{"compound": "Nb2MnNi9", "space_group": "P4/mmm, #123", "method": "r2SCAN", "mean Bader charge (Nb) [e]": 1.27, "mean Bader charge (Mn) [e]": 0.72, "mean Bader charge (Ni) [e]": -0.36}
{"compound": "VOCl3", "space_group": "Pnma, #62", "method": "r²SCAN+rVV10", "mean Bader charge (V) [e]": 2.03, "mean Bader charge (O) [e]": -0.70, "mean Bader charge (Cl) [e]": -0.44}
{"compound": "YAgP2", "space_group": "P4/nmm, #129", "method": "r2SCAN", "mean Bader charge (Y) [e]": 1.82, "mean Bader charge (Ag) [e]": 0.08, "mean Bader charge (P) [e]": -0.95}
{"compound": "strontium orthogermanate (Sr2GeO4)", "space_group": "Pnma, #62", "method": "r2SCAN", "mean Bader charge (Sr) [e]": 1.64, "mean Bader charge (Ge) [e]": 2.36, "mean Bader charge (O) [e]": -1.41}
{"compound": "ordered Na5.5Li2.5Ba7N3", "space_group": "F-43m, #216", "method": "r2SCAN", "mean Bader charge (Na) [e]": -0.27, "mean Bader charge (Li) [e]": 0.69, "mean Bader charge (Ba) [e]": 1.07, "mean Bader charge (N) [e]": -1.85}
{"compound": "AgSnTeSe4", "space_group": "Imma", "method": "r²SCAN+rVV10", "mean Bader charge (Ag) [e]": 0.37, "mean Bader charge (Sn) [e]": 1.19, "mean Bader charge (Te) [e]": 0.84, "mean Bader charge (Se) [e]": -0.60}
{"compound": "NbV2Se2S4", "space_group": "P3m1", "method": "r²SCAN+rVV10", "mean Bader charge (Nb) [e]": 1.45, "mean Bader charge (V) [e]": 1.54, "mean Bader charge (Se) [e]": -0.71, "mean Bader charge (S) [e]": -0.78}
{"compound": "Ca6Ge2O", "space_group": "P21/c, #14", "method": "r2SCAN", "mean Bader charge (Ca) [e]": 1.29, "mean Bader charge (Ge) [e]": -2.59, "mean Bader charge (O) [e]": -1.57}
{"compound": "CoAl2Cr3S8", "space_group": "R3m, #160", "method": "r2SCAN", "mean Bader charge (Co) [e]": 0.76, "mean Bader charge (Al) [e]": 2.35, "mean Bader charge (Cr) [e]": 1.40, "mean Bader charge (S) [e]": -1.21}
{"compound": "Sr2Ni2GeN", "space_group": "Immm, #71", "method": "r2SCAN", "mean Bader charge (Sr) [e]": 1.36, "mean Bader charge (Ni) [e]": -0.23, "mean Bader charge (Ge) [e]": -0.76, "mean Bader charge (N) [e]": -1.51}
{"compound": "La4SnBi2Se", "space_group": "P2/m, #10", "method": "r²SCAN+rVV10", "mean Bader charge (La) [e]": 1.55, "mean Bader charge (Sn) [e]": -1.71, "mean Bader charge (Bi) [e]": -1.53, "mean Bader charge (Se) [e]": -1.41}
{"compound": "NbPd3", "space_group": "P63/mmc, #194", "method": "r2SCAN", "mean Bader charge (Nb) [e]": 1.50, "mean Bader charge (Pd) [e]": -0.50}
{"compound": "ScRhPtCu", "space_group": "Pmmm, #47", "method": "r2SCAN", "mean Bader charge (Sc) [e]": 1.63, "mean Bader charge (Rh) [e]": -0.64, "mean Bader charge (Pt) [e]": -1.02, "mean Bader charge (Cu) [e]": 0.03}
{"compound": "La2AgZn3Sn4", "space_group": "P-4m2", "method": "r2SCAN", "mean Bader charge (La) [e]": 1.51, "mean Bader charge (Ag) [e]": -0.48, "mean Bader charge (Zn) [e]": -0.13, "mean Bader charge (Sn) [e]": -0.54}
{"compound": "Mn2Ni9As", "space_group": "P4/mmm, #123", "method": "r2SCAN", "mean Bader charge (Mn) [e]": 0.69, "mean Bader charge (Ni) [e]": -0.13, "mean Bader charge (As) [e]": -0.22}
{"compound": "Mn2Rh5ZnB2", "space_group": "P4/mbm", "method": "r2SCAN", "mean Bader charge (Mn) [e]": 0.97, "mean Bader charge (Rh) [e]": -0.48, "mean Bader charge (Zn) [e]": 0.32, "mean Bader charge (B) [e]": 0.07}
{"compound": "Ac2H4Te", "space_group": "R-3m, #166", "method": "r2SCAN", "mean Bader charge (Ac) [e]": 1.99, "mean Bader charge (H) [e]": -0.68, "mean Bader charge (Te) [e]": -1.24}
{"compound": "Fe4Ni5", "space_group": "I4/mmm, #139", "method": "r2SCAN", "mean Bader charge (Fe) [e]": 0.30, "mean Bader charge (Ni) [e]": -0.24}
{"compound": "Ce2AuSi3", "space_group": "P-6m2, #187", "method": "r2SCAN", "mean Bader charge (Ce) [e]": 1.51, "mean Bader charge (Au) [e]": -1.57, "mean Bader charge (Si) [e]": -0.49}
{"compound": "ScNiPdZn", "space_group": "F-43m, #216", "method": "r2SCAN", "mean Bader charge (Sc) [e]": 1.59, "mean Bader charge (Ni) [e]": -0.62, "mean Bader charge (Pd) [e]": -1.04, "mean Bader charge (Zn) [e]": 0.08}
{"compound": "Ca8Ga2Ge", "space_group": "C2/m, #12", "method": "r2SCAN", "mean Bader charge (Ca) [e]": 1.16, "mean Bader charge (Ga) [e]": -3.11, "mean Bader charge (Ge) [e]": -3.02}
{"compound": "La2MnNi9", "space_group": "P4/mmm, #123", "method": "r2SCAN", "mean Bader charge (La) [e]": 1.07, "mean Bader charge (Mn) [e]": 0.66, "mean Bader charge (Ni) [e]": -0.31}
{"compound": "NiPt6Cu", "space_group": "P4/mmm, #123", "method": "r2SCAN", "mean Bader charge (Ni) [e]": 0.58, "mean Bader charge (Pt) [e]": -0.18, "mean Bader charge (Cu) [e]": 0.49}
{"compound": "La2Rh3PtP4", "space_group": "P-4m2, #115", "method": "r2SCAN", "mean Bader charge (La) [e]": 1.60, "mean Bader charge (Rh) [e]": -0.34, "mean Bader charge (Pt) [e]": -0.58, "mean Bader charge (P) [e]": -0.40}